Computed values

| Crystal | Symmetry | System | Method | Remark | Result | measured |
|---|---|---|---|---|---|---|
| WMoSe4 | Pmmn, no. 59 | ultrathin sheet, 3L | PBE0@PBE | - | ionization potential 5.45 eV | - |
| Mo3Co3SnGeSi2 | Pm | - | DFT (LDA) | - | computed band gap 0.00 eV | - |
| Mn3Sn | - | (0001)-cut slab, ~8 Å thick | DFT-PBEsol | - | computed band gap 0.00 eV | - |
| beta-Si3N4 | - | (0001) surface, thickness t = 4.4 Å | DFT-PBE | doubtful: it includes the strain energy of another functional's geometry | surface energy 2.79 J/m2 | Si3N4 (phase not stated): mean surface energy = 1.8 J/m² (clean powder) |
| ZnTe | F-43m | - | DFT-PBE | - | computed widest gap near the Fermi level 1.507 eV; computed gap between filled and empty levels 1.507 eV | band gap = 2.26 eV (cubic, 300 K) |
| HfSeTe | - | Bi replacing Te (Bi_Te) in a sheet, 1 in every 12 substituted | DFT-PBEsol | - | work function 4.78 eV | - |
| NiCu2 | Fm-3m | Mn substituting for Ni, 1 in 8 | PET-OMat-S (machine-learned potential) | - | substitution energy 0.26 eV | - |
| MnNi2Ge2 | Cmcm, no. 63 | (001) surface, thickness t = 14.9 Å | DFT-PBE | - | work function 4.71 eV | - |
| TiTaSi4 | Amm2, no. 38 | - | DFT-PBEsol | - | volume 14.3 Å³/atom | - |
| CrFe2 | Fmmm, no. 69 | (001) surface, thickness t = 11.8 Å | MEAM (force field) | not the ground state | surface energy 2.36 J/m2 | - |
| Fe6SnBi | P-6m2, no. 187 | - | DFT-PBE | - | density of states within about 0.4 eV of the Fermi level 0.686 states/eV per atom; spin polarisation near the Fermi level -9.76 %; largest spin moment on one atom 2.380 μB | - |
| ReMo2O9 | P-3m1, no. 164 | - | DFT-r2SCAN | - | volume 13.5 Å³/atom | - |